DFT results

With r2SCAN+rVV10, we obtain for the reaction O-H* + MoCl5 → O-MoCl4* + HCl (with that O pulled off the surface) on hydroxylated m-HfO<sub>2</sub>(-111) (2.3 terminal OH/nm², 2.3 bridging OH/nm²) (simulation cell cross-section 1.31 nm²) (remark: other bonds change too) a d(Mo–O) of the new bond in the product of 1.68 Å.